Calculated properties

compound & symmetry & case & functional & remark & result \\
\hline
CsBaBr3 & R-3c & on the lattice of CsPbBr3 & r2SCAN meta-GGA & - & maximum phonon frequency at Γ (simulation cell) 178.1 1/cm \\
BaSrS$_{2}$O$_{8}$ & R$\bar{3}$ & - & AM05 & - & atomic volume 14.7 Å^3/atom \\
Ti$_{2}$NbPd & Fm$\bar{3}$m & - & HISS+SOC & - & calculated band gap E$_{g}$ 0.00 eV \\
RaBaSe2 & R-3m & - & SOGGA & - & atomic volume 36.4 Å^3/atom \\
In$_{4}$Sb$_{3}$P & Cm & +1% [001] uniaxial strain & DFT (PBEsol) & without LO-TO splitting & highest phonon wavenumber at q = 0 (without LO–TO splitting) 279 1/cm \\
Ag$_{2}$Ga$_{2}$S$_{3}$Se & C2 & - & HSE06 hybrid DFT & - & lattice parameter along the a axis 12.06 Å; unit cell dimension b 5.788 Å; lattice constant c 5.880 Å; density ρ 4.881 g cm⁻³; average nearest-neighbor distance ⟨d$_{NN}$⟩ 2.375 Å; lattice parameter β (conventional cell) 118.4 degrees \\
Zr$_{3}$As & Pm$\bar{3}$n & - & HISS & - & density of states within about 0.2 eV of the Fermi energy 1.009 states/eV per atom; Voigt–Reuss–Hill shear modulus 36.93 GPa; Hill-averaged Young's modulus 99.88 GPa; elastic tensor component C$_{11}$ 221.3 GPa; elastic tensor component C$_{12}$ 58.29 GPa; elastic tensor component C$_{44}$ 20.34 GPa \\
α-oxygen & - & at 4.5 GPa & BLYP+D3 & without LO-TO splitting & highest phonon wavenumber at q = 0 (without LO–TO splitting) 1490 1/cm \\
niobium hemicarbide & P$\bar{3}$m1 & - & HISS & - & atomic volume 13.8 Å^3/atom \\
silver aluminium diselenide & P4$_{2}$/m & - & vdW-DF3-opt1 & without LO-TO splitting & highest phonon wavenumber at q = 0 (without LO–TO splitting) 423 1/cm \\
NiCu2 & I4/mmm & - & r2SCAN meta-GGA & without LO-TO splitting & highest phonon wavenumber at q = 0 (without LO–TO splitting) 257 1/cm \\
In$_{3}$Al$_{2}$NP$_{4}$ & R3m & - & PET-OMAD-S (machine-learned potential) & - & lowest zone-center optical phonon frequency (negative if imaginary) 36.59 1/cm \\